First-principles data

Calculations on the reaction [C3H2N2]H* + Ru(EtCp)2 → [C3H2N2]Ru(EtCp)* + EtCpH (Ru(EtCp)2 = bis(ethylcyclopentadienyl)ruthenium) at a full inhibitor layer of imidazole (bound by imidazole → C3H3N2* + ½ H2; 6.1 per nm²) on bare Cu(111) surface (1.48 nm² cell) with rev-vdW-DF2//r2SCAN+rVV10 (remark: not checked against measurements; from a constrained structure, not a true saddle) yield a transition-state energy relative to the separated reactants of 4.60 eV and an activation barrier from the adsorbed state of 5.19 eV.